Calculated properties

compound	symmetry	theory	result
AuBa4KS4	I4/mmm, #139	r²SCAN	density 4.52 g/cm³; energy above competing phases 42 meV/atom; cohesive energy 4.38 eV/atom
Cu2O3Si(0001) slab	P-3, #147	r²SCAN	surface energy 0.24 J/m2